Simulation summary

formula & space group & functional & remark & magnetic moment per atom [μB per atom] \\
\hline
Au3Sn & I4/mmm & r2SCAN & - & 0.00 \\
ilmenite cadmium metastannate & - & HSE06+D3 & - & 0.00 \\
Y2Fe5Ni3B2 & #183 & r2SCAN & - & 0.00 \\
TiV3 & #65 & r2SCAN & - & 0.00 \\
magnesium metaborate & #60 & r2SCAN & - & 0.00 \\
Co6(P3O10)(P2O7)2 & #11 & r²SCAN+U & the magnetic order is undecided & 0.00 \\
Ti4CN & #14 & r2SCAN & - & 0.00 \\
Ca2GaSnN & #11 & HSE06 & - & 0.00 \\